DFT results

* silicon dangling bond back-bonded to three nitrogen atoms near the interface of Si3N4 on polar Al0.25Ga0.75N faces, 5.1 Å into the amorphous Si3N4 from interface 2, the N face, (000-1), of Al0.25Ga0.75N against Si3N4: r2SCAN (remark: one site in one model; the same calculation in HSE06 missed its lab check) effective correlation energy U for defect charge q = 0 1.43 eV
* ruthenium monoaluminide (RuAl) (Pm-3m, cubic), substrate-free layer, 1.05 nm thick, parallel to the (110) plane, 5 atomic layers, with 7.9 Cl atoms/nm² adsorbed in an ordered layer on the top face, 300 K, current along [1-10]: r2SCAN (remark: not checked against measurements; magnetic here, unlike the bulk, perhaps spuriously; functionals differ widely on its moments; the adsorbed atoms are so close that they probably repel and overlap) Sharvin conductance per unit width 10.2 G₀/nm, ballistic conductance per unit cross-sectional area 0.750 ×10¹⁵ S/m², conductance per unit cross section relative to bulk in the ballistic limit 0.551, conductivity normalised by its bulk value at the same constant τ 0.334, majority-spin ballistic conductance fraction G_maj/(G_maj + G_min) 41 %, G_bal/G_bal,clean along the same crystal direction 0.818
* zinc-blende GaP (F-43m), C on Ga's site, charge -1, C relaxed off the site: PBEsol (remark: from a small supercell, whose images affect the defect strongly) C–P distance for the 3 nearest P atoms among the neighbors of C and of its initial site 1.83 Å, spring constant for stretching between carbon and each of the 3 closest phosphorus atoms adjacent to it or to its initial position 11.1 eV/Å², distance r(C–P) to the 4th nearest P (counting atoms neighbouring C or its site before relaxation) 3.06 Å, longitudinal spring constant between carbon and its 4th nearest phosphorus atom among the neighbors of its relaxed and initial positions 0.6 eV/Å²
* gaseous AuH⁻, doublet, anion of: gold monohydride: ωB97X-D3(BJ) Hirshfeld charge of the gold atom -0.76 e, Hirshfeld charge of the hydrogen atom -0.24 e, Hirshfeld atomic spin population of gold 0.83, Hirshfeld atomic spin population of hydrogen 0.17
* hydroxylated (-111)-oriented monoclinic HfO2 surface with 2.3 × 10¹⁴ terminal and 2.3 × 10¹⁴ bridging OH per cm², band of the O-H stretch of OH bonded to Hf (one mode per cell) at the reacting site before the step O-H* + MoO2Cl2 → O-MoO2Cl* + HCl, 1.3 nm² cell: rev-vdW-DF2 (remark: such values missed their lab check in r2SCAN+rVV10) harmonic frequency 3684 cm⁻¹
* H on O's site in a stack of orthorhombic Hf0.5Zr0.5O2 between W(001) electrodes with 6.0 more O per nm², 1.2 Å from the electrode's outer plane at interface 1, at a site bonded to 1 W + 2 Zr, 7.5×10¹³ per cm²: r2SCAN (remark: one site in one model; the defect moves or rebonds away from this site; includes another atom's leaving its site) change in the electrode's Bader electron count caused by the defect 0.45, shortest bond distance from the H atom, to a neighboring W 1.97 Å, net atomic charge of H from Bader analysis -0.52 e
* reaction of adsorbed HBr with adsorbed O to give adsorbed OH and adsorbed Br on the Si-terminated (110) surface of Mo5Si3: rev-vdW-DF2 (remark: this method missed its lab check) activation barrier from reactants adsorbed at infinite separation 0.04 eV
* isolated neutral Mg–Ba diatomic system, lowest electronic state found, relative to the separate atoms: scalar-relativistic CCSD(T) (remark: not checked against measurements) interatomic potential at 1.2 Å 66.49 eV, interatomic potential at 1.3 Å 48.79 eV, interatomic potential at 1.4 Å 35.69 eV, interatomic potential at 1.5 Å 26.08 eV, interatomic potential at 1.6 Å 19.15 eV, interatomic potential at 1.8 Å 10.68 eV
* self-trapped holes (a peroxide at charge +2) in amorphous InGaZnO4, on atoms within a few Å of an O site at the top of the valence band, originally bonded to Zn at 1.89 Å, Zn at 1.98 Å, Zn at 2.00 Å, Zn at 2.00 Å: HISS (remark: a learned potential made the glass; not checked against measurements, and a related check on crystals missed; a single hole may be bound too weakly; one site in one model) effective correlation energy U -1.00 eV
* free-standing ZrO2 slab (parent phase: tetragonal P42/nmc, orientation: (100), cation layers: 8), indexed on a 3.6 × 3.6 × 5.2 Å cell, with 1 × (O replaced by 2 F) on each face per 37 Å² cell: LDA on r2SCAN+rVV10 geometries (remark: not checked against measurements; it may have no barrier to the lower form; rough, as the bare film leaves this phase; only metastable) E(products) − E(reactants) per O replaced by 2 F when the clean slab reacts with HF and liberates H2O -2.383 eV
* C (Fd-3m), Zn on C's site, charge -2, no free-carrier scattering: r2SCAN + T-matrix and Boltzmann transport (remark: this method missed its lab check on dopants that give free carriers) critical defect concentration for a 10% drop in κL at 300 K 1.4e+18 per cm³, critical defect concentration for a 50% drop in κL at 300 K 2.1e+19 per cm³
* Ir(111) with adsorbed CH3CN: optB88-vdW//rev-vdW-DF2 (remark: the same calculation in rev-vdW-DF2 missed its lab check on binding energies) G_ads (harmonic), 10 Pa, 200 °C 0.05 eV, G_ads (harmonic), 10 Pa, 300 °C 0.31 eV, G_ads (harmonic), 10 Pa, 400 °C 0.57 eV
* gaseous ZnMe(GeH3)⁻, doublet, anion of: (germyl)(methyl)zinc: ωB97X-D3(BJ) Hirshfeld charge of the zinc atom -0.04 e, q_Hirshfeld(CH₃) -0.42 e, Hirshfeld charge on the germyl ligand -0.54 e, Hirshfeld atomic spin population of zinc 0.66, integrated Hirshfeld spin density on the methyl group 0.13, Hirshfeld spin population on the germyl ligand 0.21
* single Rh adatom on a pseudomorphic Rh bilayer on the Ru(0001) surface: transition-state theory on PBEsol (remark: not checked against measurements; functionals disagree on its spin; the added element's arrangement is assumed) hopping rate per path in the easiest direction at 25 °C 2.3e+07 s⁻¹, hopping rate per path in the easiest direction at 100 °C 2.5e+08 s⁻¹, hopping rate per path in the easiest direction at 250 °C 3.6e+09 s⁻¹, hopping rate per path in the easiest direction at 400 °C 1.6e+10 s⁻¹
* BaSb3 (C2/m, monoclinic), r2SCAN structure, axes c < b < a: HSE06 + Boltzmann transport with a constant mean free path (remark: the same calculation in r2SCAN missed its lab check; without dispersion, so weakly bound layers or chains may lie too far apart; its Fermi surface is small, so slight doping could change this greatly; the mean Hall coefficient's sign depends on the scattering that is assumed; so anisotropic that a polycrystal's value can lie far from the mean) orientationally averaged weak-field ordinary Hall coefficient at 295 K -32.3 ×10⁻¹⁰ m³/C
* polar orthorhombic (Pca21) Hf0.5Zr0.5O2 with Mg on 9.38% of the cation sites and compensating vacancies on 4.69% of the O sites, stress-free, one quasi-random Zr15Hf14Mg3O61 cell, single domain, axis 1 the long one and 3 along the polarization as counted from fluorite: r2SCAN+rVV10 (remark: not checked against measurements) piezoelectric modulus d33 -1.9 pm/V, piezoelectric modulus d31 3.3 pm/V, piezoelectric modulus d32 -3.0 pm/V, piezoelectric modulus d15 4.2 pm/V, piezoelectric modulus d24 14.9 pm/V, d33,f piezo coefficient of a clamped thin film (c-axis direction) -2.03 pm/V